Compound, Case, Functional, Remark, Result
low-density amorphous InGaZnO₄ (5.53 g/cm³), "O atom (neighbours Ga at 1.88 Å (which has 3 O), Ga at 1.89 Å (4 O), In at 2.20 Å (5 O); 2.45 Å from the defect) at an O vacancy (charge +1; the missing O was bonded to 2 In and 2 Ga; nearest metals Ga at 1.9 Å, In at 2.1 Å, Ga at 2.5 Å, In at 2.6 Å and Ga at 3.4 Å)", HSE06 on r2SCAN geometries, a learned potential made the glass; this form is never the stable one in HSE06, net s spin on the atom (in its PAW sphere) 0.005 electrons; net p spin on the atom (in its PAW sphere) 0.044 electrons
amorphous In-Ga-Zn oxide (In:Ga:Zn = 1:3:6), "O atom (neighbours Ga at 1.94 Å (which has 5 O), Zn at 1.95 Å (3 O), Zn at 2.05 Å (5 O), In at 2.23 Å (6 O); 3.09 Å from the defect) at an O vacancy (charge +1; the missing O was bonded to 1 Ga and 3 Zn; nearest metals Zn at 1.8 Å, Zn at 2.1 Å, Zn at 2.3 Å, Ga at 2.7 Å and Zn at 2.9 Å)", r²SCAN, a learned potential made the glass; this form is never the stable one in HSE06, net s spin on the atom (in its PAW sphere) 0.004 electrons; net p spin on the atom (in its PAW sphere) 0.044 electrons
amorphous Ga2O3, "H atom (no metal; nearest O at 2.28 and 2.31 Å) with the most spin in its sphere at interstitial H (charge 0; as unbonded H; nearest metals Ga at 2.4 Å, Ga at 2.4 Å, Ga at 2.5 Å, Ga at 2.7 Å and Ga at 3.0 Å)", HSE06 on r2SCAN geometries, a learned potential made the glass; this form is never the stable one in HSE06, net s spin on the atom (in its PAW sphere) 0.348 electrons